{"compound": "Y2Bi3Te(111)", "space_group": "P4/nmm", "method": "r2SCAN+rVV10", "surface energy [J/m²]": 0.66}